Calculated properties

compound, functional, result
insertion reaction of BCl with the H3C–SiH3 σ bond, "CCSD(T) (Psi4, jul-cc-pV(D+d)Z)", insertion TS energy relative to isolated reactants 120.78 kJ mol⁻¹; reaction energy E_rxn -229.10 kJ mol⁻¹; singlet–triplet splitting of the attacking species 244.62 kJ mol⁻¹
insertion reaction of GeH(CH3) with the H3C–SiH3 σ bond, "OrbMol (a learned potential, on PBE0 structures)", insertion TS energy relative to isolated reactants 64.04 kJ mol⁻¹; reaction energy E_rxn -149.64 kJ mol⁻¹; singlet–triplet splitting of the attacking species 106.73 kJ mol⁻¹
insertion reaction of GeH(NH2) with the H3C–SiH3 σ bond, "ωB97M-V (PySCF, def2-TZVPD, basis: jun-cc-pV(T+d)Z)", insertion TS energy relative to isolated reactants 148.34 kJ mol⁻¹; reaction energy E_rxn -55.92 kJ mol⁻¹
insertion reaction of AlF with the H3C–SiH3 σ bond, "OrbMol (a learned potential, on PBE0 structures)", insertion TS energy relative to isolated reactants 199.87 kJ mol⁻¹; reaction energy E_rxn -49.04 kJ mol⁻¹; singlet–triplet splitting of the attacking species 70.23 kJ mol⁻¹
insertion reaction of SiH2 with the H3C–SiH3 σ bond, "OrbMol (a learned potential, on PBE0 structures)", insertion TS energy relative to isolated reactants 36.41 kJ mol⁻¹; reaction energy E_rxn -213.19 kJ mol⁻¹; singlet–triplet splitting of the attacking species 95.86 kJ mol⁻¹